Simulation summary

[r2SCAN+rVV10//rev-vdW-DF2] reaction Al(CH3CH(CH2)CH3)2(CH3CH(CH3)O)* → Al(CH3CH(CH2)CH3)2* + CH3CH(CH3)O* on Al-terminated Al3Ti(110) (remark: the same calculation in rev-vdW-DF2 missed its lab check): activation energy from the adsorbed reactant = 0.67 eV, transition-state energy relative to the gas-phase reactant = -1.41 eV